DFT results

Task: estimate the LAK on r²SCAN geometries result for an O atom (bonded to 1 In, 1 Ga and 1 Zn; to 2 In, 1 Ga and 1 Zn without the defect; 3.45 Å from the defect) at an O vacancy (charge +2; the missing O was bonded to 3 In and 1 Ga; nearest metals In at 2.4 Å, In at 2.6 Å, Ga at 2.7 Å, In at 3.0 Å and Zn at 3.6 Å) in amorphous InGaZnO4 with a low mass density of 4.75 g cm⁻³ (remark: such values missed their lab check; a learned potential made the glass; the structure isn't a minimum in HSE06; includes a lasting rearrangement of the glass; the sign means little, as η is near 1).
Answer: ¹⁷O quadrupolar coupling constant C_Q 4.36 MHz